Hf5ScN6 in #12, neutral Hf vacancy (V_{Hf}) (site 3 of 3), vs. pure elements, 36 atoms/cell / PET-OMat-S (machine-learned potential) / E_form 2.18 eV
Ga4NP2As in P3m1, neutral Ga-on-As antisite, 32-atom cell, from the pure elements / PET-MAD-S 1.6 (machine-learned potential) / E_form 1.82 eV
MgCd3Se4 in P3m1, neutral Cd vacancy (site 2 of 3), 32-atom cell, from the pure elements / LAK (remark: doubtful: it includes the strain energy of another functional's geometry) / E_form 3.95 eV
ordered Zr0.5Ti0.5AsTe in #44, neutral As antisite on the Ti site (As_{Ti}), vs. pure elements, 30 atoms/cell / GGA-PBEsol / E_form 3.82 eV
ordered Ga0.625Al0.375As0.75Sb0.25 in #6, neutral As vacancy (V_{As}) (site 6 of 6), vs. pure elements, 32 atoms/cell / r2SCAN meta-GGA / E_form 3.67 eV
CdLiRb2F6 in #225, neutral Li antisite on the Cd site (Li_{Cd}), vs. pure elements, 40 atoms/cell / DFT-LDA (remark: doubtful: it includes the strain energy of another functional's geometry) / E_form 1.78 eV
GeSi2 in #194, neutral Ge self-interstitial (Ge_{i}), Si-rich case, periodic cell with 36 atoms / optB86b-vdW (remark: doubtful: it includes the strain energy of another functional's geometry) / E_form 2.94 eV
Au7Pd3 in #12, neutral Pd vacancy (V_{Pd}) (next to 12 Au), Au-rich case, periodic cell with 30 atoms / GGA-PBEsol / E_form 0.67 eV
ZnCePO in #166, neutral O vacancy (V_{O}), vs. pure elements, 32 atoms/cell / GGA-PBEsol / E_form 6.11 eV
Zn3Cd3S4Se2 in #115, neutral Zn vacancy (V_{Zn}) (next to 2 S and 2 Se), vs. pure elements, 24 atoms/cell / PET-OMat-S (machine-learned potential) / E_form 3.46 eV
AuK3Se2 in #167, neutral Se self-interstitial (Se_{i}), vs. pure elements, 24 atoms/cell / optPBE-vdW (remark: doubtful: it includes the strain energy of another functional's geometry) / E_form 0.55 eV
Sn4CuAu3 in #164, neutral Au vacancy (V_{Au}) (site 4 of 4), vs. pure elements, 48 atoms/cell / GGA-PBEsol / E_form 0.52 eV